Task: estimate the DFT (r2SCAN) result for O_i near the m-HfO₂(001)/a-SiO₂ interface (2.3 Å into the monoclinic HfO2 from interface 2, bonded to 3 Hf at charge 0, bonded to 3 Hf at charge -2) (remark: one site in one model; shallow levels aren't counted; the defect moves or rebonds away from this site; its depth differs with its charge).
Answer: stable charge with the Fermi level at the VBM of monoclinic HfO2 0.00 e and stable charge with the Fermi level at the CBM of monoclinic HfO2 -2 e